First-principles data

trigonal CuPtCo in P3m1, No. 156; PET-OMat-S (machine-learned potential); formation energy from the elements 0.0 eV per atom
trigonal Sn2In4Au3 in P3m1, No. 156; PBEsol; formation energy from the elements -0.2 eV per atom
GaAl2F9 in P4/mmm; PBEsol; formation energy from the elements -3.2 eV per atom
monoclinic PbSi5Ge6 in C2, No. 5; PBE (remark: doubtful: it includes the strain energy of another functional's geometry); formation energy from the elements 0.1 eV per atom
rhombohedral Rb2SeCl3I3 in R3m, No. 160; SevenNet-0 (machine-learned potential) (remark: doubtful: it relaxed to a cell whose proportions differ from the given one's by over 8%); formation energy from the elements -1.0 eV per atom
monoclinic BiSbS3 in Cm, No. 8; MACE-MPA-0 (machine-learned potential) (remark: doubtful: it includes the strain energy of another functional's geometry); formation energy from the elements -0.2 eV per atom
tetragonal Zr3Sr2BaO9 in P4/mmm, No. 123; SevenNet-0 (machine-learned potential); formation energy from the elements -3.2 eV per atom
orthorhombic Pt3CaO6 in Cmmm, No. 65; PBEsol; formation energy from the elements -1.1 eV per atom
HfCrC2 in P4/mmm; MACE-MPA-0 (machine-learned potential) (remark: not the ground state); formation energy from the elements -0.3 eV per atom
orthorhombic WTi3Ge8 in Amm2, No. 38; SCAN (remark: doubtful: it includes the strain energy of another functional's geometry); formation energy from the elements -0.1 eV per atom
rhombohedral Zn2RbBO3Cl2 in R32, No. 155; PBE; formation energy from the elements -1.9 eV per atom
hexagonal TaSSe in P-6m2, No. 187; PET-OMat-S (machine-learned potential) (remark: doubtful: it includes the strain energy of another functional's geometry); formation energy from the elements -0.9 eV per atom